Crystal & Symmetry & Theory & Remark & Highest phonon wavenumber at q = 0 (without LO–TO splitting) [1/cm] \\
\hline
tetragonal O$_{6}$Ta$_{2}$Ti & P4$_{2}$/mnm & GGA-PBEsol & doubtful; without LO-TO splitting & 694 \\